We ran r²SCAN on Ca2OTe (space group P4/nmm, no. 129) (at 300 K) and found that its cubic forces at classical thermal displacements percent of harmonic is 17, its four phonon percent of heat carrying phonons scattering is 13 and its tunnelling percent of conductivity is 4.
When KEuSiS4 (space group P2_1, no. 4) is calculated with HSE, the electronic permittivity is 4.74, the refractive index is 2.18, the birefringence is 0.433, the reflectance below the gap is 0.137 and the electronic polarisability is 24.0 Å³ per formula unit.
We ran HSE06 + spin-orbit coupling on hole carriers in BaAl2Te2Se2 (space group Cccm, no. 66) and found that its Seebeck coefficient at 600 K (doping 1e+18 per cm³) is 602 μV/K, its Seebeck coefficient at 600 K (doping 1e+19 per cm³) is 404 μV/K, its Seebeck coefficient at 600 K (doping 1e+20 per cm³) is 214 μV/K and its Seebeck coefficient at 600 K (doping 1e+21 per cm³) is 68 μV/K.
We ran r²SCAN on W3Mo (space group P4/mmm, no. 123) and found that its resistivity at 300 K (a) is 5.5 μΩ cm and its resistivity at 300 K (c) is 5.6 μΩ cm.